Computed values

[hybrid DFT (HSE06)] RhInBi (No. 216), (110) surface, 6.8 Å film: electronic density of states near the Fermi level (within about 0.2 eV) = 0.523 states/eV per atom